{"formula": "NbTa2Si", "sg": "Ama2", "case": "-0.5% biaxial strain parallel to (010)", "xc": "HSE03+SOC", "volume [Å^3/atom]": 16.5}
{"formula": "MnRb2F4", "sg": "I4/mmm", "xc": "HISS", "maximum spin magnetic moment on a single atom [μ_B]": 4.462}